Crystal & Space group & Case & Theory & Result \\
\hline
Ti5In2Sn & I4/mmm & (100) surface, 6.2 Å film & PBEsol & N(E) within ~0.2 eV of E$_F$ 1.519 states/eV per atom \\
YIn$_7$ & Fm$\bar{3}$m, cubic & In$_\text{Y}^{0}$, 32-atom supercell, Y-rich conditions & r²SCAN & defect formation energy 2.51 eV \\
IrCoGe$_2$ & Fm$\bar{3}$m, cubic & - & PBEsol & N(E) within ~0.2 eV of E$_F$ 0.652 states/eV per atom; average v$_F$ 4.093 10⁵ m/s; spin polarization near the Fermi level -29.24 %; shear modulus (VRH average) 37.64 GPa; Young's modulus E in the Hill approximation 106.2 GPa; elastic stiffness constant C$_{11}$ 243.2 GPa \\
Ba$_8$RhAu$_4$ & R$\bar{3}$m, rhombohedral & Pt$_\text{Au}$ (site 1 of 2), sublattice concentration 1/8 & PBEsol & energy of substitution 0.14 eV \\